crystal, case, functional, remark, "infrared intensity (per cell, field normal to the surface) [km/mol]"
α-cristobalite SiO2(101) with 4.9 single silanols per nm², "band of the Hf-Cl stretch of Cl bonded to Hf (the higher in wavenumber of 2 such; one mode per cell) at the reacting site after the step O-HfCl3* + MeOH → O-HfCl2(OMe)* + HCl (earlier: HfCl4 binds at O-H and loses Cl as HCl), 1.6 nm² cell", rev-vdW-DF2, "not checked against measurements; the product may have lower forms; less sure, as it couples to atoms that were held", 30
"β-Si3N4(0001) (NH2: 6.0 nm⁻², NH: 6.0 nm⁻²)", "band of the rock of CH2 bonded to two C (mixed with the rock of CH3 bonded to C; one mode per cell) at the reacting site after the step N-H* + Ru(EtCp)(dmpd) → N-Ru(EtCp)* + Hdmpd (dmpd = 2,4-dimethylpentadienyl), in-plane cell area of 1.5 nm²", DFT (PBEsol), not checked against measurements; the product may have lower forms, 2.9